surface step CH2C(C)C(C)CH2O* + O* → CH2C(C)C(C)CHO* + OH* on the (0001) face of ruthenium by harmonic transition-state theory on RPBE//rev-vdW-DF2 -> log10 of the forward rate coefficient in s⁻¹ per surface site at 200 °C, for unit coverages of the reactants -3.5, log10 of the forward rate coefficient in s⁻¹ per surface site at 300 °C, for unit coverages of the reactants -0.5, log10 of the forward rate coefficient in s⁻¹ per surface site at 400 °C, for unit coverages of the reactants 1.6, 300 °C reverse rate constant per site at unit coverages, log10(k/s⁻¹) 2.4
reaction Ir(acac)(CO)2* → Ir(CH3C(O)CHC(CH2)O)(CO)2* + H* on Al/Ir-terminated IrAl(110), acac: acetylacetonate by harmonic transition-state theory on r2SCAN+rVV10//rev-vdW-DF2 (remark: the same calculation in rev-vdW-DF2 missed its lab check on barriers) -> 200 °C forward rate constant, log10(k/s⁻¹) 5.2, 300 °C forward rate constant, log10(k/s⁻¹) 6.3, 400 °C forward rate constant, log10(k/s⁻¹) 7.1, 300 °C reverse rate constant per site at unit coverages, log10(k/s⁻¹) 0.7, reactive sticking coefficient at 300 °C (log10) 0.0
elementary step CC(O)CHC(C)O* → CHC(C)O* + CCO* on Rh(211) at an O precoverage of 5.6 nm⁻², supercell area of 1.07 nm² by harmonic transition-state theory on r2SCAN+rVV10//rev-vdW-DF2 (remark: the same calculation in rev-vdW-DF2 missed its lab check on clean surfaces' barriers; the layer rearranges into a higher form than its reference, and a lower one may exist; the search may have missed a lower arrangement of the layer; the slab's lower magnetic state isn't used) -> 200 °C forward rate constant, log10(k/s⁻¹) 2.1, 300 °C forward rate constant, log10(k/s⁻¹) 4.1, 400 °C forward rate constant, log10(k/s⁻¹) 5.5, 300 °C reverse rate constant per site at unit coverages, log10(k/s⁻¹) 2.1
reaction MoO(EtCp)* → MoO* + (EtCp)* on Mo(110) by harmonic transition-state theory on optB88-vdW//rev-vdW-DF2 (remark: the same calculation in rev-vdW-DF2 missed its lab check on barriers; the saddle has no imaginary mode on a rigid slab) -> 200 °C forward rate constant, log10(k/s⁻¹) 3.4, 300 °C forward rate constant, log10(k/s⁻¹) 4.9, 400 °C forward rate constant, log10(k/s⁻¹) 6.0, 300 °C reverse rate constant per site at unit coverages, log10(k/s⁻¹) 8.9
reaction Ni(tmeda)Cl2* + Si* → Ni(tmeda)Cl* + SiCl* on Ni-terminated δ-Ni2Si(100) (axes b < a < c), tmeda: tetramethylethylenediamine by harmonic transition-state theory on RPBE//rev-vdW-DF2 (remark: the surface itself rearranges) -> log10 of the forward rate coefficient in s⁻¹ per surface site at 200 °C, for unit coverages of the reactants 2.8, log10 of the forward rate coefficient in s⁻¹ per surface site at 300 °C, for unit coverages of the reactants 4.7, log10 of the forward rate coefficient in s⁻¹ per surface site at 400 °C, for unit coverages of the reactants 6.0, 300 °C reverse rate constant per site at unit coverages, log10(k/s⁻¹) -4.9
reaction NH* → H* + N* on Ni/Si-terminated NiSi(010) (axes b < a < c) by harmonic transition-state theory on optB88-vdW//rev-vdW-DF2 (remark: the same calculation in rev-vdW-DF2 missed its lab check on barriers) -> 200 °C forward rate constant, log10(k/s⁻¹) -0.1, 300 °C forward rate constant, log10(k/s⁻¹) 2.3, 400 °C forward rate constant, log10(k/s⁻¹) 3.9, 300 °C reverse rate constant per site at unit coverages, log10(k/s⁻¹) 2.5
NCCN_ad → 2 CN_ad on Ir(211) by harmonic transition-state theory on r2SCAN+rVV10//rev-vdW-DF2 (remark: the same calculation in rev-vdW-DF2 missed its lab check on barriers) -> 200 °C forward rate constant, log10(k/s⁻¹) 8.7, 300 °C forward rate constant, log10(k/s⁻¹) 9.6, 400 °C forward rate constant, log10(k/s⁻¹) 10.2, 300 °C reverse rate constant per site at unit coverages, log10(k/s⁻¹) -4.6
the reaction MoO(NH3)(OH)* → MoO2(NH3)* + H* on Mo/N-terminated β-Mo2N(001) by harmonic transition-state theory on r2SCAN+rVV10//rev-vdW-DF2 (remark: the same calculation in rev-vdW-DF2 missed its lab check on barriers) -> 200 °C forward rate constant, log10(k/s⁻¹) 5.5, 300 °C forward rate constant, log10(k/s⁻¹) 6.8, 400 °C forward rate constant, log10(k/s⁻¹) 7.7, 300 °C reverse rate constant per site at unit coverages, log10(k/s⁻¹) 0.4